First-principles data

| Crystal | Symmetry | Functional | Result |
|---|---|---|---|
| Fe2MnPt5 | Cmmm, #65 | r²SCAN | electric field gradient Vzz at Mn 3.00 ×10²¹ V/m²; ηQ(Mn) 0.71; absolute value of eQV_zz/h at the manganese nucleus 24.0 MHz; maximum manganese nuclear quadrupole resonance (NQR) frequency 6.65 MHz; electric field gradient Vzz at Fe 1.69 ×10²¹ V/m²; ηQ(Fe) 0.07 |
| CsI8PuRb2 | P2/m, #10 | r2SCAN+U | electric field gradient Vzz at Cs -3.28 ×10²¹ V/m²; ηQ(Cs) 0.31; absolute value of eQV_zz/h at the cesium nucleus 0.272 MHz; maximum cesium nuclear quadrupole resonance (NQR) frequency 0.058 MHz; electric field gradient Vzz at Rb -1.15 ×10²¹ V/m²; ηQ(Rb) 0.97 |
| Ac2IrLiO6 | P2_1/c, #14 | r²SCAN | electric field gradient Vzz at Li 0.03 ×10²¹ V/m²; electric field gradient Vzz at Ac -14.8 ×10²¹ V/m²; ηQ(Ac) 0.38 |
| AsBiGaSr2 | P2_1/m, #11 | r2SCAN+rVV10 | electric field gradient Vzz at Ga -5.76 ×10²¹ V/m²; ηQ(Ga) 0.04; absolute value of eQV_zz/h at the gallium nucleus 23.8 MHz; maximum gallium nuclear quadrupole resonance (NQR) frequency 11.9 MHz; electric field gradient Vzz at Bi -38.2 ×10²¹ V/m²; ηQ(Bi) 0.79 |
| YNi4Au8 | I4/mmm | r²SCAN | electric field gradient Vzz at Y 3.32 ×10²¹ V/m²; ηQ(Y) 0.01; electric field gradient Vzz at Ni -2.94 ×10²¹ V/m²; ηQ(Ni) 0.06; absolute value of eQV_zz/h at the nickel nucleus 11.5 MHz; maximum nickel nuclear quadrupole resonance (NQR) frequency 5.77 MHz |
| CrCuIn2Rh4 | P4/mmm, #123 | r²SCAN | electric field gradient Vzz at Cu 0.16 ×10²¹ V/m²; ηQ(Cu) 0.29; absolute value of eQV_zz/h at the copper nucleus 0.851 MHz; maximum copper nuclear quadrupole resonance (NQR) frequency 0.431 MHz |
| ordered LaPd2In0.5Ga0.5 | P-3m1, #164 | r²SCAN | electric field gradient Vzz at La -7.98 ×10²¹ V/m²; ηQ(La) 0.00; absolute value of eQV_zz/h at the lanthanum nucleus 39.8 MHz; maximum lanthanum nuclear quadrupole resonance (NQR) frequency 8.52 MHz; electric field gradient Vzz at In 18.2 ×10²¹ V/m²; ηQ(In) 0.00 |
| AgSe5 | Cc | r2SCAN+rVV10 | electric field gradient Vzz at Ag -6.01 ×10²¹ V/m²; ηQ(Ag) 0.55 |